First-principles data

HISS run on NiAl7Pd6Pt2La4 [Amm2], intermediate pair configuration (remark: doubtful: it includes the strain energy of another functional's geometry) finished: interaction energy of the pair (negative for attraction) = -0.104 eV